{"compound": "amorphous Si3N4 substrate (NH2 density 4.3/nm², NH density 4.3/nm²) after HF-eliminating chemisorption of the MoF6 precursor on N-H* to give N-MoF5*", "system": "reaction MoF5* + H2 → MoHF4* + HF, 1.16 nm² slab cell, gas phase at 10 Pa", "method": "transition-state theory on optB88-vdW//r2SCAN+rVV10", "remark": "not checked against measurements; its edge-sharing tetrahedra may be unusually reactive; one patch of a glass that a learned potential made; the precursor's own reaction is doubtful; the saddle may be that of another motion; the slab has a lower form", "log10 of the net rate per site in s⁻¹, ignoring competing reactions (150 °C)": -14.2, "log10 of the net rate per site in s⁻¹, ignoring competing reactions (250 °C)": -10.4, "log10 of the net rate per site in s⁻¹, ignoring competing reactions (350 °C)": -7.9, "log10 of the net rate per site in s⁻¹, ignoring competing reactions (450 °C)": -6.2}
{"compound": "a-SiO2 (4.1 OH/nm²)", "system": "reaction O-H* + Hf(OiPr)4 → O-Hf(OiPr)3* + iPrOH (Hf(OiPr)4 = tetraisopropoxohafnium) at a full inhibitor layer of bis(dimethylamino)dimethylsilane (bound by SiMe2(NMe2)2 + H* → SiC4H12N* + C2H7N; 2.1 per nm²), 1.45 nm² slab cell, gas phase at 10 Pa", "method": "transition-state theory on HSE06-D3(BJ)//r2SCAN+rVV10", "remark": "not checked against measurements; an unconfirmed saddle; one patch of a glass that a learned potential made; the separated products may be too high; the slab has a lower form; with estimated vibrations", "log10 of the net rate per site in s⁻¹, ignoring competing reactions (150 °C)": -4.4, "log10 of the net rate per site in s⁻¹, ignoring competing reactions (250 °C)": -4.6, "log10 of the net rate per site in s⁻¹, ignoring competing reactions (350 °C)": -4.6}
{"compound": "bare Ru(0001)", "system": "reaction Hf(OtBu)4 → C16H35HfO4* + H* (by C-H scission; Hf(OtBu)4 = tetrakis(tert-butoxo)hafnium) at a full inhibitor layer of pyridine (bound by pyridine → pyridine*; 2.5 per nm²), 1.57 nm² cell, gas at 10 Pa", "method": "transition-state theory on rev-vdW-DF2//r2SCAN+rVV10", "remark": "not checked against measurements; assumes that the H is carried off; the inhibitors move aside, over an unknown barrier; with estimated vibrations", "log10 of the net rate per site in s⁻¹, ignoring competing reactions (150 °C)": -15.5, "log10 of the net rate per site in s⁻¹, ignoring competing reactions (250 °C)": -13.6, "log10 of the net rate per site in s⁻¹, ignoring competing reactions (350 °C)": -12.3}
{"compound": "a-HfO2 (6.7 OH/nm²)", "system": "reaction O-H* + Hf(OtBu)4 → O-Hf(OtBu)3* + tBuOH (Hf(OtBu)4 = tetrakis(tert-butoxo)hafnium) at a full inhibitor layer of bis(dimethylamino)dimethylsilane (bound by SiMe2(NMe2)2 + H* → SiC4H12N* + C2H7N; 1.7 per nm²), less one molecule per cell,, 1.19 nm² slab cell, gas phase at 10 Pa", "method": "transition-state theory on optB88-vdW//r2SCAN+rVV10", "remark": "not checked against measurements; crowded by its periodic images; one patch of a glass that a learned potential made; with estimated vibrations", "log10 of the net rate per site in s⁻¹, ignoring competing reactions (150 °C)": 3.9, "log10 of the net rate per site in s⁻¹, ignoring competing reactions (250 °C)": 4.0, "log10 of the net rate per site in s⁻¹, ignoring competing reactions (350 °C)": 3.1}
{"compound": "hydroxylated m-ZrO2(-111) with 4.5 bridging OH/nm²", "system": "reaction O-H* + HfCp2Cl2 → O-Hf(C5H5)Cl2* + CpH (HfCp2Cl2 = dichlorobis(cyclopentadienyl)hafnium), 1.33 nm² slab cell, gas phase at 10 Pa", "method": "transition-state theory on ωB97M-V//r2SCAN+rVV10", "remark": "r2SCAN+rVV10 missed its lab check on sticking probabilities; a higher saddle may lie on the way; a lower path may exist; includes a rearrangement of the surface; other bonds change too; with estimated vibrations", "log10 of the net rate per site in s⁻¹, ignoring competing reactions (150 °C)": -4.3, "log10 of the net rate per site in s⁻¹, ignoring competing reactions (250 °C)": -1.2, "log10 of the net rate per site in s⁻¹, ignoring competing reactions (350 °C)": 0.2, "log10 of the net rate per site in s⁻¹, ignoring competing reactions (450 °C)": 0.0}
{"compound": "clean (110) facet of W", "system": "reaction Hf(NMe2)4 → C8H23HfN4* + H* (by C-H scission; Hf(NMe2)4 = tetrakis(dimethylamido)hafnium) at a full inhibitor layer of 1,2,4-triazole (bound by triazole → C2H3N3*; 2.7 per nm²), less one molecule per cell,, 1.48 nm² slab cell, gas phase at 10 Pa", "method": "transition-state theory on rev-vdW-DF2//r2SCAN+rVV10", "remark": "not checked against measurements; with estimated vibrations", "log10 of the net rate per site in s⁻¹, ignoring competing reactions (150 °C)": 3.2, "log10 of the net rate per site in s⁻¹, ignoring competing reactions (250 °C)": 2.2, "log10 of the net rate per site in s⁻¹, ignoring competing reactions (350 °C)": 0.8}
{"compound": "clean (100)-oriented TiN surface", "system": "reaction Mo(PhEt)2 → Mo(PhEt)* + PhEt* (Mo(PhEt)2 = bis(ethylbenzene)molybdenum) at a full inhibitor layer of acetylacetone (enol) (bound by Hacac → C5H7O2* + ½ H2; 3.4 per nm²), 1.78 nm² slab cell, gas phase at 10 Pa", "method": "transition-state theory on optB88-vdW//r2SCAN+rVV10", "remark": "not checked against measurements; a surface atom is drawn up, over an unknown barrier; from a constrained structure, not a true saddle; the final products' energy is unknown; with estimated vibrations", "log10 of the net rate per site in s⁻¹, ignoring competing reactions (150 °C)": -85.6, "log10 of the net rate per site in s⁻¹, ignoring competing reactions (250 °C)": -69.6, "log10 of the net rate per site in s⁻¹, ignoring competing reactions (350 °C)": -58.7}
{"compound": "clean (110) facet of Mo", "system": "reaction HBpin → B(pin)* + H* (HBpin = pinacolborane), 1.12 nm² slab cell, gas phase at 10 Pa", "method": "transition-state theory on optB88-vdW//r2SCAN+rVV10", "remark": "r2SCAN+rVV10 missed its lab check on sticking probabilities; assumes that the H is carried off", "log10 of the net rate per site in s⁻¹, ignoring competing reactions (150 °C)": 4.4, "log10 of the net rate per site in s⁻¹, ignoring competing reactions (250 °C)": 4.3, "log10 of the net rate per site in s⁻¹, ignoring competing reactions (350 °C)": 4.3, "log10 of the net rate per site in s⁻¹, ignoring competing reactions (450 °C)": 4.2}
{"compound": "a-TiO2 (4.1 OH/nm²)", "system": "reaction Ru(dmbd)(CO)3 → Ru(dmbd)(CO)2* + CO (Ru(dmbd)(CO)3 = tricarbonyl(2,3-dimethylbutadiene)ruthenium), 1.46 nm² slab cell, gas phase at 10 Pa", "method": "transition-state theory on r2SCAN+rVV10", "remark": "this method missed its lab check on sticking probabilities; one patch of a glass that a learned potential made; with estimated vibrations", "log10 of the net rate per site in s⁻¹, ignoring competing reactions (150 °C)": -11.0, "log10 of the net rate per site in s⁻¹, ignoring competing reactions (250 °C)": -9.1, "log10 of the net rate per site in s⁻¹, ignoring competing reactions (350 °C)": -7.8, "log10 of the net rate per site in s⁻¹, ignoring competing reactions (450 °C)": -6.9}
{"compound": "amorphous Al2O3 surface of 7.2 OH/nm² carrying the O-WF5* product of the WF6 step O-H* + WF6 → O-WF5* + HF", "system": "reaction WF5* + H2 → WHF4* + HF, 1.11 nm² slab cell, gas phase at 10 Pa", "method": "transition-state theory on r2SCAN+rVV10", "remark": "not checked against measurements; one patch of a glass that a learned potential made; the precursor's own reaction is doubtful; the slab has a lower form", "log10 of the net rate per site in s⁻¹, ignoring competing reactions (150 °C)": -16.9, "log10 of the net rate per site in s⁻¹, ignoring competing reactions (250 °C)": -13.3, "log10 of the net rate per site in s⁻¹, ignoring competing reactions (350 °C)": -10.8, "log10 of the net rate per site in s⁻¹, ignoring competing reactions (450 °C)": -9.0}